With HISS, we obtain for a Ga vacancy with added 3 H near the interface of amorphous HfO2 on amorphous InGa3Zn2O8 (within non-crystalline InGa3Zn2O8, 3.0 Å from interface no. 1) (remark: one site in one model; shallow levels aren't counted; includes a wider rearrangement of the stack) a stable charge with the Fermi level at the VBM of amorphous InGa3Zn2O8 of 3 e and a stable charge with the Fermi level at the CBM of amorphous InGa3Zn2O8 of 0.00 e.
Calculations on O vacancy with added N near the amorphous Al2O3/amorphous InGa3Zn2O8 interface (within non-crystalline Al2O3, 5.2 Å from interface no. 1) with DFT-HSE06 (remark: one site in one model; shallow levels aren't counted) yield a stable charge with the Fermi level at the VBM of amorphous InGa3Zn2O8 of 3 e and a stable charge with the Fermi level at the CBM of amorphous InGa3Zn2O8 of -1 e.